Simulation summary

Zn₁₆Te₄Se₁₂Cl in R3m, rhombohedral, no spin by r2SCAN+rVV10 => volume 23.9 Å³/atom
SrCdAl₃ in I4mm, tetragonal, elements: metals by r2SCAN => lowest formation energy of an A_B + B_A antisite defect pair 0.05 eV
ZnBe₃Te₄ in P4̄3m, cubic by r2SCAN+rVV10 => magnetic moment 0.00 μ_B/atom
LiMgAu in P3m1, trigonal by r2SCAN => volume 16.8 Å³/atom
La4N in Pm-3m by r2SCAN => formation energy per atom -0.54 eV/atom
wurtzite indium arsenide in P6₃mc, hexagonal, magnesium interstitial (Mgᵢ) by the study of a defect (r2SCAN+rVV10, against HSE06's band edges) => energy of formation of the defect with the Fermi energy at the gap centre, in the growth limit that favours it 0.84 eV, interstitial E_f at E_F = E_g/2 (elemental chemical potential) 0.01 eV
ordered Mg₀.₂₅Cd₀.₇₅Se in Pmn2₁, orthorhombic by HSE06 => theoretical minimum direct energy gap 2.10 eV, theoretical energy gap including spin-orbit interaction 1.97 eV
MgNi₂P in Pnma, orthorhombic, (1 0 0)-oriented surface, no spin by r2SCAN => specific surface energy 1.46 J m-2
MnGaAl₂ in I4/mmm, tetragonal by r2SCAN => incompressibility 86 GPa
Bi₂ZnO₅ in Pbca, orthorhombic by r2SCAN => magnetic moment 0.00 μ_B/atom
KSbO2 in C2/c by r2SCAN => theoretical minimum direct energy gap 2.27 eV
ordered Hf₀.₈₇₅Ti₀.₁₂₅O₂ in P2, monoclinic by DD-r2SCANH with spin-orbit coupling => theoretical band gap E_g 5.97 eV